- PdY4Te [Pnma]: r²SCAN mean Bader charge (Y) 1.14 e, mean Bader charge (Pd) -2.73 e, mean Bader charge (Te) -1.82 e
- LiSbP2O7 [P21]: r²SCAN mean Bader charge (Li) 0.91 e, mean Bader charge (Sb) 2.14 e, mean Bader charge (P) 3.88 e, mean Bader charge (O) -1.54 e
- MgAl6O10 [Cm]: r²SCAN mean Bader charge (Mg) 1.74 e, mean Bader charge (Al) 2.58 e, mean Bader charge (O) -1.72 e
- Ba3GeO [I4/mcm]: r²SCAN+rVV10 mean Bader charge (Ba) 1.21 e, mean Bader charge (Ge) -2.14 e, mean Bader charge (O) -1.49 e
- Zr5Sb3Se [P63/mcm]: r²SCAN mean Bader charge (Zr) 1.22 e, mean Bader charge (Sb) -1.60 e, mean Bader charge (Se) -1.33 e
- Cs5N2I4 [P2/m]: r²SCAN+rVV10 mean Bader charge (Cs) 0.80 e, mean Bader charge (N) -0.39 e, mean Bader charge (I) -0.81 e
- Li2BaSb2 [I4/mmm]: r²SCAN+rVV10 mean Bader charge (Li) 0.86 e, mean Bader charge (Ba) 1.31 e, mean Bader charge (Sb) -1.51 e
- Sr3Te2S [P-3m1]: r²SCAN+rVV10 mean Bader charge (Sr) 1.49 e, mean Bader charge (Te) -1.47 e, mean Bader charge (S) -1.55 e
- Al3Ga4InBa2 [P-4m2]: r²SCAN mean Bader charge (Ba) 1.19 e, mean Bader charge (In) -0.13 e, mean Bader charge (Ga) -1.08 e, mean Bader charge (Al) 0.69 e
- Ba3Au2In3 [Cmcm]: r²SCAN mean Bader charge (Ba) 1.20 e, mean Bader charge (Au) -1.25 e, mean Bader charge (In) -0.36 e
- Tl3HSe2O8 [C2/m]: r²SCAN mean Bader charge (Tl) 0.86 e, mean Bader charge (H) 0.64 e, mean Bader charge (Se) 2.91 e, mean Bader charge (O) -1.13 e
- GaGeS3 [C2/m]: r²SCAN+rVV10 mean Bader charge (Ga) 0.94 e, mean Bader charge (Ge) 1.39 e, mean Bader charge (S) -0.78 e
- Sn6Rh4Y [I-42m]: r²SCAN mean Bader charge (Y) 1.75 e, mean Bader charge (Rh) -0.95 e, mean Bader charge (Sn) 0.34 e
- RuCr [Cmmm]: r²SCAN mean Bader charge (Cr) 0.75 e, mean Bader charge (Ru) -0.75 e
- NpAg3Rb4Br12 [Im-3m]: r²SCAN+U mean Bader charge (Rb) 0.90 e, mean Bader charge (Ag) 0.60 e, mean Bader charge (Np) 2.09 e, mean Bader charge (Br) -0.62 e
- ZrTi4Co5 [P4/mmm]: r²SCAN mean Bader charge (Zr) 1.25 e, mean Bader charge (Ti) 1.32 e, mean Bader charge (Co) -1.31 e